Simulation summary

Pd7Cu3 [C2/m], neutral Cu vacancy (next to 2 Cu and 10 Pd), 30-atom cell, Pd-rich by r²SCAN+SOC (remark: doubtful: it includes the strain energy of another functional's geometry) -> formation energy 1.2 eV
YMnSi [Pnma, No. 62], neutral Si on the Mn site, 24-atom supercell, referenced to the pure elements by r²SCAN+rVV10 (remark: doubtful: it includes the strain energy of another functional's geometry) -> formation energy 0.4 eV
RuRh2 [I4/mmm, No. 139], neutral Ru monovacancy, 27-atom cell, Ru-rich growth conditions by r²SCAN -> formation energy 2.2 eV
RuRh2Pt6 [C2/m, No. 12], neutral Pt monovacancy (next to 6 Pt, 5 Rh and 1 Ru), 36-atom supercell, referenced to the pure elements by r²SCAN -> formation energy 1.1 eV
CdZn6Se7 [R3m, No. 160], neutral Zn monovacancy (site 3 of 6), 42-atom supercell, referenced to the pure elements by r²SCAN+D3(BJ)-ATM (remark: doubtful: it includes the strain energy of another functional's geometry) -> formation energy 3.7 eV
Y2Pt3AgGe4 [P-4m2, No. 115], neutral Pt monovacancy (4-fold site), 30-atom supercell, referenced to the pure elements by HSE06 (remark: doubtful: it includes the strain energy of another functional's geometry) -> formation energy 2.3 eV
IrCoNi4Al6 [I4mm, No. 107], neutral Ni on the Al site (next to 6 Al, 2 Co, 2 Ir and 4 Ni), 24-atom supercell, referenced to the pure elements by MACE-MPA-0 (machine-learned potential) -> formation energy 1.2 eV
Ga4AlAs2Sb3 [Cm, No. 8], neutral Ga monovacancy (next to 2 As and 2 Sb), 30-atom supercell, referenced to the pure elements by MACE-MPA-0 (machine-learned potential) -> formation energy 1.6 eV
Ga3AlN2P2 [P1, No. 1], neutral Al on the P site (site 3 of 4), 32-atom supercell, referenced to the pure elements by PET-MAD-S 1.6 (machine-learned potential) -> formation energy 2.7 eV
Ba4SrGaAl5 [P-6m2, No. 187], neutral Ga monovacancy, 44-atom supercell, referenced to the pure elements by r²SCAN+SOC (remark: doubtful: it includes the strain energy of another functional's geometry) -> formation energy 0.8 eV
MgLaCu [P-62m, No. 189], neutral La monovacancy, 27-atom supercell, referenced to the pure elements by r²SCAN -> formation energy 2.5 eV
CuMn2Se4 [Fd-3m, No. 227], neutral Mn on the Cu site, 28-atom supercell, referenced to the pure elements by PBEsol -> formation energy 0.7 eV
Y2CS [R-3m], neutral Y vacancy, 28-atom cell, from the pure elements by r²SCAN -> formation energy 7.5 eV
Ir2NiCu2Al3 [Cmm2, No. 35], neutral interstitial H atom, 32-atom supercell, referenced to the pure elements by HSE06 (remark: doubtful: it includes the strain energy of another functional's geometry) -> formation energy 0.3 eV
Al3NP2 [P3m1], neutral N vacancy (4-fold site), 36-atom cell, from the pure elements by rSCAN -> formation energy 3.6 eV
NiAg2Cu5 [Pmmm, No. 47], neutral interstitial C atom, 32-atom supercell, referenced to the pure elements by HSE06 (remark: doubtful: it includes the strain energy of another functional's geometry) -> formation energy 1.6 eV